Simulation summary

1. strontium-doped HfO2 in the polar Pca2_1 phase, Sr on 6.25% of cation sites with compensating V_O on 3.12% of O sites, clamped to the polar phase's (111) plane at 0% biaxial strain, in its own lowest orientation, one quasi-random Hf30Sr2O62 cell: r2SCAN+rVV10 average AIM (Bader) charge of Sr 1.59 e, average AIM (Bader) charge of Hf 2.72 e, average AIM (Bader) charge of O -1.37 e
2. monoclinic (P21/c) Hf0.5Zr0.5O2 with Sr on 3.12% of the cation sites and compensating vacancies on 1.56% of the O sites, clamped to the polar phase's (111) plane at +1% biaxial strain, in its own lowest orientation, one quasi-random Zr16Hf15SrO63 cell: r2SCAN+rVV10 average AIM (Bader) charge of Sr 1.58 e